{"compound": "BaMgAg2In2", "space_group": "P-3m1", "method": "r2SCAN", "unscreened plasma energy of free electrons [eV]": 4.75, "least unscreened plasma energy over polarisations [eV]": 1.95, "lowest plasmon [eV]": 8.79, "plasmonic quality −ε1/ε2 at 633 nm": 0.31, "sunlight absorbed by an opaque piece [%]": 39, "daylight through a 10 nm film [%]": 28}
{"compound": "Ba2NiPd3Sn4", "space_group": "P-4m2", "method": "r2SCAN", "unscreened plasma energy of free electrons [eV]": 4.23, "least unscreened plasma energy over polarisations [eV]": 2.85, "lowest plasmon [eV]": 11.30, "plasmonic quality −ε1/ε2 at 633 nm": 0.61, "sunlight absorbed by an opaque piece [%]": 38, "daylight through a 10 nm film [%]": 40}
{"compound": "TiMoPt₂", "space_group": "P4/mmm", "method": "r2SCAN", "unscreened plasma energy of free electrons [eV]": 5.64, "least unscreened plasma energy over polarisations [eV]": 5.35, "lowest plasmon [eV]": 12.81, "sunlight absorbed by an opaque piece [%]": 37, "daylight through a 10 nm film [%]": 13, "width of hyperbolic range [eV]": 0.00}
{"compound": "MnCoB₂", "space_group": "Pmc2₁", "method": "r2SCAN", "unscreened plasma energy of free electrons [eV]": 3.05, "least unscreened plasma energy over polarisations [eV]": 2.77, "lowest plasmon [eV]": 10.41, "plasmonic quality −ε1/ε2 at 633 nm": 0.00, "sunlight absorbed by an opaque piece [%]": 43, "daylight through a 10 nm film [%]": 21}
{"compound": "Ta2GaB", "space_group": "P63/mmc", "method": "r2SCAN", "unscreened plasma energy of free electrons [eV]": 4.04, "least unscreened plasma energy over polarisations [eV]": 3.86, "lowest plasmon [eV]": 20.58, "sunlight absorbed by an opaque piece [%]": 49, "daylight through a 10 nm film [%]": 26, "width of hyperbolic range [eV]": 0.00}
{"compound": "LaNiPdGa", "space_group": "R3m", "method": "r2SCAN", "unscreened plasma energy of free electrons [eV]": 5.00, "least unscreened plasma energy over polarisations [eV]": 3.54, "lowest plasmon [eV]": 12.12, "plasmonic quality −ε1/ε2 at 633 nm": 0.16, "sunlight absorbed by an opaque piece [%]": 39, "daylight through a 10 nm film [%]": 30}
{"compound": "Mg₄Ag₂Zn₂Ga", "space_group": "P1̄", "method": "r2SCAN", "unscreened plasma energy of free electrons [eV]": 5.38, "least unscreened plasma energy over polarisations [eV]": 4.42, "lowest plasmon [eV]": 10.86, "plasmonic quality −ε1/ε2 at 633 nm": 0.95, "sunlight absorbed by an opaque piece [%]": 23, "daylight through a 10 nm film [%]": 15}
{"compound": "Cu₆AuZn₂", "space_group": "C2/m", "method": "r2SCAN", "unscreened plasma energy of free electrons [eV]": 8.45, "least unscreened plasma energy over polarisations [eV]": 8.24, "plasmonic quality −ε1/ε2 at 633 nm": 5.3, "sunlight absorbed by an opaque piece [%]": 17, "daylight through a 10 nm film [%]": 53, "width of hyperbolic range [eV]": 0.00}
{"compound": "Ti₃W", "space_group": "Cmcm", "method": "r2SCAN", "unscreened plasma energy of free electrons [eV]": 3.59, "least unscreened plasma energy over polarisations [eV]": 3.53, "lowest plasmon [eV]": 19.48, "plasmonic quality −ε1/ε2 at 633 nm": 0.16, "sunlight absorbed by an opaque piece [%]": 38, "daylight through a 10 nm film [%]": 29}
{"compound": "Zr₁₀Ir₃Pt₃", "space_group": "P6̄2m", "method": "r2SCAN", "unscreened plasma energy of free electrons [eV]": 2.94, "least unscreened plasma energy over polarisations [eV]": 2.16, "lowest plasmon [eV]": 14.22, "sunlight absorbed by an opaque piece [%]": 42, "daylight through a 10 nm film [%]": 20, "width of hyperbolic range [eV]": 0.00}
{"compound": "SrGaGe", "space_group": "P6̄m2", "method": "r2SCAN", "unscreened plasma energy of free electrons [eV]": 4.47, "least unscreened plasma energy over polarisations [eV]": 3.14, "lowest plasmon [eV]": 12.72, "interband onset [eV]": 0.34, "sunlight absorbed by an opaque piece [%]": 54, "daylight through a 10 nm film [%]": 35}
{"compound": "Na2CdPb", "space_group": "F-43m", "method": "r2SCAN", "unscreened plasma energy of free electrons [eV]": 2.51, "lowest plasmon [eV]": 9.16, "sunlight absorbed by an opaque piece [%]": 44, "daylight through a 10 nm film [%]": 10, "mean interband ε2 from 800 to 2500 nm": 22}